Calculated properties

Crystal & Space group & System & Method & Remark & Result \\
\hline
adsorbed W monomer on compressively strained Mo(110) (3%, biaxial) & - & - & r2SCAN+rVV10 & not checked against measurements & ΔE_hop, easy direction 0.703 eV \\
gas-phase dissociative electron attachment e⁻ + Sb(OH)(OiPr)2 → Sb(OiPr)2 + OH⁻ & - & - & PBE0-D3(BJ)//ωB97X-D3(BJ) & not checked against measurements & Eth (thermochemical, 0 K) 2.13 eV \\
amorphous indium gallium oxide with an atomic In:Ga ratio of 2:1 & - & O vacancy holding one H (charge 0; with one electron trapped on metals) & HSE06 on r2SCAN geometries & not checked against measurements; a learned potential made the glass; such forms are almost never the stable ones; most sites may ionize in a larger cell; some sites aren't minima in HSE06; some sites have a separate and much higher structure than the next lower charge's & average overall EPR linewidth (standard deviation) from In, Ga and H hyperfine interactions for 6 sites 394.5 mT; square root of the second central moment of the full In, Ga and H EPR hyperfine pattern, minimum over 6 sites 95.1 mT; second-moment width √M2 of the whole EPR spectrum from In, Ga and H hyperfine couplings (highest of 6 sites) 569.2 mT; 1σ spread among 6 sites in the standard deviation of the whole electron spin resonance pattern due to indium, gallium and hydrogen hyperfine splittings 172.3 mT \\
molybdenum mononitride & Pnma, #62 & P bound to the Mo vacancy, vacancy creation plus P insertion beside 3 N, PH3 dissociating to supply P and give off H2, removed Mo at the pure element's chemical potential & PBEsol on rescaled r2SCAN geometries & not checked against measurements; the defect's cell may have distorted, which slightly raises its energy & solution energy without ZPE correction 3.51 eV; ZPE-corrected solution energy (ZPE from r2SCAN) 3.34 eV \\
non-crystalline In–Ga–Zn oxide with [In]:[Ga]:[Zn] = 1:1:2 & - & Ga atom (bonded to 4 O at 1.81 to 1.87 Å), defect-free, melt-quenched sample 7 & LAK on r2SCAN geometries & such values missed their lab check; a learned potential made the glass & ⁷¹Ga C_Q 18.9 MHz \\
Cu(110) (clean surface) & - & Mo atom (in Cl4Mo; bonded to 4 Cl, and to 5 Cu of the surface) of the adsorbed product of the step MoCl5 → MoCl4* + Cl*, at a coverage of 0.93/nm² & r2SCAN ΔSCF on r2SCAN+rVV10 geometries & not checked against measurements; the product may have lower forms; about the mean of a spin-split line; less sure for a transition metal in a compound & Mo 3d5/2 core-level shift vs. Mo bonded to 6 C in gaseous molybdenum hexacarbonyl (adsorbate-free surface work function added) -2.24 eV; initial-state part of the Mo 3d5/2 shift (relative to Mo bonded to 6 C in gaseous hexacarbonylmolybdenum, after adding the adsorbate-free surface's work function) 0.59 eV; final-state (screening) part of the Mo 3d5/2 shift (relative to Mo bonded to 6 C in gaseous hexacarbonylmolybdenum, after adding the adsorbate-free surface's work function) -2.83 eV \\
F-43m AlP host with sulfur incorporated at 1.56% of the phosphorus lattice positions (3.8×10²⁰ cm⁻³) & - & periodically doped with neutral impurities, r2SCAN cell parameters from before doping, excluding SOC & TASK on r2SCAN geometries & the same calculation in HSE06 missed its lab check & calculated Eg(doped) − Eg(undoped), taken between host-like band edges -0.024 eV \\
gas-phase abstraction MoCp2Cl2 + SiCl3 → MoCp2Cl + SiCl4 & - & - & ωB97M-V//ωB97X-D3(BJ) & this method missed its lab check on transition metals' reaction enthalpies & molar reaction enthalpy ΔrH at T = 298 K -183.3 kJ/mol; reaction Gibbs free energy (T = 100 °C, p = 1 bar) -174.8 kJ/mol; reaction Gibbs free energy (T = 200 °C, p = 1 bar) -172.5 kJ/mol; reaction Gibbs free energy (T = 300 °C, p = 1 bar) -170.2 kJ/mol; reaction Gibbs free energy (T = 400 °C, p = 1 bar) -167.8 kJ/mol \\
monoclinic gallium(III) oxide & - & gallium-site bismuth, Ga site, CN = 6 (O), d_avg = 2.00 Å, M = 0 μB (q = +2), 1 μB (q = +1) & HISS & such barriers missed their lab check, and real ones can be far lower & non-radiative electron-capture barrier by Marcus theory, starting from charge state +2 0.29 eV \\
monoclinic zirconium dioxide & P2_1/c, #14 & vacancy–silicon defect pair (Vac_O–Si_Zr), charge -1, spin 1/2, on the O site with 3 Zr at a mean 2.09 Å, about C1 symmetry, nucleus: Zr with 7 O at 2.04 to 2.29 Å, 3.41 Å from the atom with the most spin & DFT-HSE06 & the isotropic part is numerically unsure by about 3 MHz; the isotropic part lacks core polarization & ⁹¹Zr isotropic hyperfine coupling constant -9.80 MHz \\
ordered Hf0.5Zr0.5O2 & Pc, #7 & hydrogen–carbon defect pair (H_i–C_O), at an O site coordinated by 2 Hf and 2 Zr (mean distance 2.19 Å), magnetic moment 1 μB in charge state 0 and 0 μB in charge state -1, metastable configuration in charge state 0 & DD-r2SCAN & one charge is never the lowest (negative U) & ε(-1/0) − Ev 2.91 eV; Ec − ε(-1/0) 3.42 eV \\
aluminum nitride & - & titanium–oxygen defect pair (Ti_Al–O_N), charge 0, spin 1, about Cs symmetry, nucleus: Ti with 3 N at 2.06 to 2.14 Å and 1 O at 2.16 Å, part of the defect and with the most spin & DFT-HSE06 & transition-metal guests' couplings missed their lab check; much of the isotropic part may be the PAW potential's error; the orbital term is left out, and may be large & ⁴⁷Ti isotropic hyperfine coupling constant 33.5 MHz \\
amorphous In-Ga oxide (In:Ga = 1:5) & - & Ga atom (neighbours O at 1.82, 1.85, 1.91 and 2.04 Å; nearest metal Ga at 2.98 Å; 4.96 Å from the defect) at an O vacancy holding one H (charge 0; as H on metal; the missing O was bonded to 3 Ga; nearest metals Ga at 1.9 Å, Ga at 1.9 Å, Ga at 2.5 Å, Ga at 3.3 Å and Ga at 3.5 Å) & HSE06 on r2SCAN geometries & a learned potential made the glass; this form is never the stable one in HSE06 & s-orbital spin population in the atom's PAW sphere 0.014 electrons; p-projected spin density integrated over the atomic PAW sphere 0.028 electrons; d-projected spin population within the atomic PAW sphere 0.013 electrons \\
hafnon (hafnium silicate) & - & hafnium-site vanadium, charge -1, spin 1, about Cs symmetry, nucleus: V with 7 O at 2.01 to 2.28 Å, part of the defect and with the most spin & DFT-HSE06 & transition-metal guests' couplings missed their lab check; the orbital term is left out, and may be large & Fermi contact contribution to the ⁵¹V hyperfine coupling -152 MHz; ⁵¹V anisotropic hyperfine coupling constant b (A∥ = A_iso + 2b) 35.4 MHz \\
HCOOH* dissociation to HCOO* and H* on the Ir(111) surface with 1.2 preadsorbed EtCp ligands per nm² & - & A = 1.61 nm² & RPBE//rev-vdW-DF2 & the clean surface's cell may differ in width & difference in gas-referenced transition-state energy between the covered and clean surfaces (covered − clean) 0.00 eV \\
zinc-blende ZnS(110) surface with one H2S for every top-layer Zn, a third of them dissociated into SH and H & - & Cl atom (in Cl3Ti; bonded to Ti; one of 3 alike) of the adsorbed product of the step S-H* + TiCl4 → S-TiCl3* + HCl, at a coverage of 0.82/nm² & HSE06 ΔSCF on r2SCAN+rVV10 geometries & its lab check passed, but had no case like this; the surface is metastable, as it has a lower form; the product may have lower forms & Cl 2p3/2 core-level binding energy (CLBE, from the surface's pre-adsorption vacuum level, aligned to one measured peak) 203.93 eV \\